DFT results

When Ga:MgZnO<sub>2</sub> (Pmc2₁) at [Ga] = 6.6×10²⁰ cm⁻³, i.e. 3.12% of the Zn sites (chemically ordered alloy, periodic neutral impurities, r2SCAN lattice of the undoped host, spin-orbit coupling neglected) is calculated with TASK on r²SCAN geometries (remark: the same calculation in HSE06 missed its lab check), the BM shift (undoped host, RBA, same electron density n) is 0.695 eV, the optical mass for the same number of electrons added to the frozen bands of the undoped host is 0.459 m_0 and the unscreened plasma energy of the undoped host in the rigid-band approximation at the same electron concentration is 1.41 eV. We ran r²SCAN on Zn2SnO4 (P4122) with Al on 12.5% of the Zn sites (3.1×10²¹ cm⁻³) (periodic array of neutral dopants, site beside 6 O, at the undoped r2SCAN lattice, no spin-orbit coupling) (remark: the same calculation in HSE06 missed its lab check) and found that its BM shift (undoped host, RBA, same electron density n) is 1.912 eV, its optical mass for the same number of electrons added to the frozen bands of the undoped host is 0.591 m_0 and its unscreened plasma energy of the undoped host in the rigid-band approximation at the same electron concentration is 2.68 eV. We ran LAK on r²SCAN geometries on Zn<sub>2</sub>SnO<sub>4</sub> (P<sub>4122</sub>) doped to 3.1×10²¹ cm⁻³ with Mo on the Zn sublattice (12.5% of sites) (r2SCAN cell dimensions of the dopant-free crystal, periodic neutral dopants on 6-coordinate sites with O ligands, spin-orbit effects excluded) (remark: the same calculation in HSE06 missed its lab check) and found that its BM shift (undoped host, RBA, same electron density n) is 1.902 eV, its optical mass for the same number of electrons added to the frozen bands of the undoped host is 0.575 m_0 and its unscreened plasma energy of the undoped host in the rigid-band approximation at the same electron concentration is 2.72 eV. When Be-doped GaAlAs<sub>2</sub> (P-4m2, 3.12% of Al sites substituted, 3.4×10²⁰ cm⁻³) (chemically ordered alloy, periodic neutral impurities, r2SCAN lattice of the undoped host, spin-orbit coupling neglected) is calculated with r²SCAN (remark: the same calculation in HSE06 missed its lab check), the Burstein–Moss shift of the undoped host at the same hole concentration in the rigid-band approximation is 0.169 eV, the optical effective mass m*<sub>opt</sub> (undoped host, rigid bands, same hole concentration) is 0.467 m_0 and the unscreened plasma energy of the undoped host in the rigid-band approximation at the same hole concentration is 1.00 eV. When In<sub>2</sub>O<sub>3</sub> in the Ia-3 structure with 3.12% substitution of In by Se (9.5×10²⁰ cm⁻³) (periodically repeated neutral dopants, site with 6 O neighbors and point symmetry 1, r2SCAN lattice constants of the pristine host, no SOC) is calculated with HSE06 on r²SCAN geometries (remark: this method missed its lab check; another form is close in energy, and other methods may prefer it), the BM shift (undoped host, RBA, same electron density n) is 1.213 eV, the optical mass for the same number of electrons added to the frozen bands of the undoped host is 0.375 m_0 and the unscreened plasma energy of the undoped host in the rigid-band approximation at the same electron concentration is 1.87 eV. When Ge-substituted InN (P63mc, In-site dopant fraction 2.78%, dopant density 8.9×10²⁰ cm⁻³) (periodically repeated neutral dopants, lattice constants fixed at the undoped r2SCAN values, no SOC) is calculated with r²SCAN (remark: the same calculation in HSE06 missed its lab check), the optical band gap widening (undoped host, same electron concentration, jellium background) is 1.728 eV, the m*<sub>opt</sub> (undoped host + jellium, same electron concentration) is 0.427 m_0 and the intraband plasma frequency of the pure host at equal electron doping with a homogeneous neutralizing background is 1.70 eV. When Y-substituted ZnO (P63mc, Zn-site dopant fraction 1.39%, dopant density 5.9×10²⁰ cm⁻³) (periodically repeated neutral dopants, lattice constants fixed at the undoped r2SCAN values, no SOC) is calculated with r²SCAN (remark: the same calculation in HSE06 missed its lab check), the BM shift (undoped host, RBA, same electron density n) is 0.956 eV, the optical mass for the same number of electrons added to the frozen bands of the undoped host is 0.395 m_0 and the unscreened plasma energy of the undoped host in the rigid-band approximation at the same electron concentration is 1.43 eV. When ZnTe (F-43m) with I replacing 1.56% of the Te atoms (2.8×10²⁰ cm⁻³) (non-SOC calculation, ordered array of charge-neutral dopants, undoped r2SCAN+rVV10 cell parameters) is calculated with TASK on r²SCAN geometries (remark: the same calculation in HSE06 missed its lab check; the sampled k-points may miss some valleys), the optical band gap widening (undoped host, same electron concentration, jellium background) is 0.426 eV, the m*<sub>opt</sub> (undoped host + jellium, same electron concentration) is 0.250 m_0 and the intraband plasma frequency of the pure host at equal electron doping with a homogeneous neutralizing background is 1.24 eV. We ran HSE06 on r²SCAN+rVV10 geometries on γ-InSe (R3m) with P on 3.12% of the Se sites (5.3×10²⁰ cm⁻³) (bulk layered crystal, periodic array of neutral dopants, site beside 3 In (in its layer's lower half, along z), at the undoped r2SCAN+rVV10 lattice, site symmetry 3m, no spin-orbit coupling) (remark: this method missed its lab check; another form is close in energy, and other methods may prefer it) and found that its increase in the optical absorption threshold energy is 0.459 eV. We ran LAK on r²SCAN geometries on GaSb (F-43m) with Se replacing 3.12% of the Sb atoms (5.5×10²⁰ cm⁻³) (non-SOC calculation, ordered array of charge-neutral dopants, undoped r2SCAN+rVV10 cell parameters) (remark: the same calculation in HSE06 missed its lab check) and found that its BM shift (undoped host, RBA, same electron density n) is 0.501 eV, its optical mass for the same number of electrons added to the frozen bands of the undoped host is 0.178 m_0 and its unscreened plasma energy of the undoped host in the rigid-band approximation at the same electron concentration is 2.06 eV. We ran LAK on r²SCAN+rVV10 geometries on γ-InSe (R3m) doped with Si on 3.12% of the In sites (5.3×10²⁰ cm⁻³) (bulk layered crystal, periodic neutral dopants, site beside 3 Se and 1 In (upper half of its layer, along z), undoped r2SCAN+rVV10 lattice, site symmetry 3m, no SOC) (remark: the same calculation in HSE06 missed its lab check; another form is close in energy, and other methods may prefer it) and found that its BM shift (undoped host, RBA, same electron density n) is 0.749 eV, its optical mass for the same number of electrons added to the frozen bands of the undoped host is 0.353 m_0 and its unscreened plasma energy of the undoped host in the rigid-band approximation at the same electron concentration is 1.44 eV. When Na-doped ZnSe (F-43m, 6.25% of Zn sites substituted, 1.4×10²¹ cm⁻³) (periodically repeated neutral dopants, lattice constants fixed at the undoped r2SCAN values, no SOC) is calculated with HSE06 on r²SCAN geometries (remark: this method missed its lab check), the increase in the optical absorption threshold energy is 0.493 eV, the hole optical effective mass is 0.814 m_0 and the unscreened plasma frequency is 1.53 eV. We ran r²SCAN on Sb-doped ZnTe (F-43m, 6.25% of Te sites substituted, 1.1×10²¹ cm⁻³) (non-SOC calculation, ordered array of charge-neutral dopants, undoped r2SCAN+rVV10 cell parameters) (remark: the same calculation in HSE06 missed its lab check) and found that its Burstein–Moss shift of the undoped host at the same hole concentration in the rigid-band approximation is 0.454 eV, its optical effective mass m*<sub>opt</sub> (undoped host, rigid bands, same hole concentration) is 0.543 m_0 and its unscreened plasma energy of the undoped host in the rigid-band approximation at the same hole concentration is 1.68 eV. We ran TASK on r²SCAN geometries on O-substituted InN (P63mc, N-site dopant fraction 2.78%, dopant density 8.9×10²⁰ cm⁻³) (periodically repeated neutral dopants, lattice constants fixed at the undoped r2SCAN values, no SOC) (remark: the same calculation in HSE06 missed its lab check) and found that its BM shift (undoped host, RBA, same electron density n) is 1.693 eV, its optical mass for the same number of electrons added to the frozen bands of the undoped host is 0.390 m_0 and its unscreened plasma energy of the undoped host in the rigid-band approximation at the same electron concentration is 1.77 eV. We ran r²SCAN on ZnSe (F-43m) with N on 6.25% of the Se sites (1.4×10²¹ cm⁻³) (periodic array of neutral dopants, at the undoped r2SCAN lattice, no spin-orbit coupling) (remark: the same calculation in HSE06 missed its lab check) and found that its increase in the optical absorption threshold energy is 0.160 eV, its hole optical effective mass is 0.772 m_0 and its unscreened plasma frequency is 1.57 eV. When Cl-doped ZnSe (F-43m, 6.25% of Se sites substituted, 1.4×10²¹ cm⁻³) (periodically repeated neutral dopants, lattice constants fixed at the undoped r2SCAN values, no SOC) is calculated with r²SCAN (remark: the same calculation in HSE06 missed its lab check), the BM shift (undoped host, RBA, same electron density n) is 1.477 eV, the optical mass for the same number of electrons added to the frozen bands of the undoped host is 0.409 m_0 and the unscreened plasma energy of the undoped host in the rigid-band approximation at the same electron concentration is 2.15 eV.